DFT results

We ran DFT (r2SCAN) on O8P2RhSr (#12) and found that its theoretical minimum direct band gap is 0.20 eV.
We ran hybrid DFT (HSE06) on CoF8K3Rb3 (#166) and found that its theoretical minimum direct band gap is 4.35 eV.
We ran hybrid DFT (HSE06) on InLaMnSe3 (#11) and found that its theoretical minimum direct band gap is 2.10 eV.
We ran hybrid DFT (HSE06) on C14H16 (#2) and found that its theoretical minimum direct band gap is 5.44 eV and its theoretical band-gap energy (incl. SOC) is 5.38 eV.
When CsFeAlH6 (P312) is calculated with hybrid DFT (HSE06), the theoretical minimum direct band gap is 3.17 eV and the theoretical band-gap energy (incl. SOC) is 2.94 eV.
We ran hybrid DFT (HSE06) on Br5In3Tl2 (#12) and found that its theoretical minimum direct band gap is 1.93 eV, its theoretical band-gap energy (incl. SOC) is 1.83 eV and its theoretical minimum vertical band gap in the presence of SOC is 1.83 eV.
When O3-FeLiO2 is calculated with r²SCAN+U, the theoretical minimum direct band gap is 2.05 eV.
When Ba2Cl8MnRb (#2) is calculated with hybrid DFT (HSE06), the theoretical minimum direct band gap is 1.89 eV.
When AcBr6CsTl2 (#146) is calculated with hybrid DFT (HSE06), the theoretical minimum direct band gap is 4.87 eV, the theoretical band-gap energy (incl. SOC) is 4.15 eV and the theoretical minimum vertical band gap in the presence of SOC is 4.25 eV.
When C14H6Br2S4 (#14) is calculated with hybrid DFT (HSE06), the theoretical minimum direct band gap is 2.53 eV and the theoretical band-gap energy (incl. SOC) is 2.38 eV.
When C14H16Cl2PtS2 (#2) is calculated with hybrid DFT (HSE06), the theoretical minimum direct band gap is 3.95 eV, the theoretical band-gap energy (incl. SOC) is 3.78 eV and the theoretical minimum vertical band gap in the presence of SOC is 3.80 eV.
When C2H14F4O5SZr (#2) is calculated with r²SCAN+rVV10, the theoretical minimum direct band gap is 5.22 eV.
We ran hybrid DFT (HSE06) on Ce3Se8Tl3Zr (#166) and found that its theoretical minimum direct band gap is 1.44 eV.
When C4H12Br4CuN2 (#15) is calculated with hybrid DFT (HSE06), the theoretical minimum direct band gap is 2.09 eV.
When BeF4K2 (#62) is calculated with hybrid DFT (HSE06), the theoretical minimum direct band gap is 9.45 eV and the theoretical band-gap energy (incl. SOC) is 9.45 eV.
We ran hybrid DFT (HSE06) on ClCuH2KO6Se2 (#13) and found that its theoretical minimum direct band gap is 3.69 eV.
When Au3Er3Sb4 (#220) is calculated with hybrid DFT (HSE06) (remark: 4f levels left out), the theoretical minimum direct band gap is 1.16 eV, the theoretical band-gap energy (incl. SOC) is 0.86 eV and the theoretical minimum vertical band gap in the presence of SOC is 1.03 eV.
When C10H10Cl2N2O2 (#4) is calculated with hybrid DFT (HSE06), the theoretical minimum direct band gap is 3.13 eV and the theoretical band-gap energy (incl. SOC) is 3.13 eV.
When Ca2CrO6Ta (#12) is calculated with hybrid DFT (HSE06), the theoretical minimum direct band gap is 4.31 eV and the theoretical band-gap energy (incl. SOC) is 4.07 eV.
We ran hybrid DFT (HSE06) on BaMgSe4Si (#11) and found that its theoretical minimum direct band gap is 2.67 eV and its theoretical band-gap energy (incl. SOC) is 2.46 eV.
When C13H22O (#4) is calculated with hybrid DFT (HSE06), the theoretical minimum direct band gap is 5.34 eV and the theoretical band-gap energy (incl. SOC) is 5.34 eV.
When C5H11N2O5P (#2) is calculated with r²SCAN+rVV10, the theoretical minimum direct band gap is 3.82 eV.
We ran hybrid DFT (HSE06) on beta′-As2Te3 (P21/m) and found that its theoretical minimum direct band gap is 0.66 eV. When As2Te3 (C2/m) is measured, the band gap is 1.0 eV (298 K).
We ran hybrid DFT (HSE06) on CdCs2P2Rb2 (#166) and found that its theoretical minimum direct band gap is 1.59 eV and its theoretical band-gap energy (incl. SOC) is 1.32 eV.
When Ga2MoO10Se2 (#62) is calculated with hybrid DFT (HSE06), the theoretical minimum direct band gap is 4.96 eV and the theoretical band-gap energy (incl. SOC) is 4.95 eV.
When BaBiBrCa (#166) is calculated with hybrid DFT (HSE06), the theoretical minimum direct band gap is 2.54 eV, the theoretical band-gap energy (incl. SOC) is 1.98 eV and the theoretical minimum vertical band gap in the presence of SOC is 2.07 eV.
We ran GW (G0W0@HSE06) on Bi3InO7 (#20) and found that its theoretical minimum direct band gap is 0.62 eV, its quasiparticle weight at the valence band maximum is 0.66 and its quasiparticle residue at the bottom of the conduction band is 0.67.
When AsLa2N (#13) is calculated with hybrid DFT (HSE06), the theoretical minimum direct band gap is 0.76 eV and the theoretical band-gap energy (incl. SOC) is 0.73 eV.
When K2MgO6Pt2 (#12) is calculated with hybrid DFT (HSE06), the theoretical minimum direct band gap is 3.95 eV, the theoretical band-gap energy (incl. SOC) is 3.66 eV and the theoretical minimum vertical band gap in the presence of SOC is 3.85 eV.
When CsFI2Pb (#123) is calculated with hybrid DFT (HSE06), the theoretical minimum direct band gap is 2.20 eV, the theoretical band-gap energy (incl. SOC) is 1.13 eV and the theoretical minimum vertical band gap in the presence of SOC is 1.13 eV.
When C10H9Mo2N3O8 (#2) is calculated with hybrid DFT (HSE06), the theoretical minimum direct band gap is 3.62 eV and the theoretical band-gap energy (incl. SOC) is 3.51 eV.
When Cs2ReO2F4 (C2/m) is calculated with hybrid DFT (HSE06), the theoretical minimum direct band gap is 3.83 eV.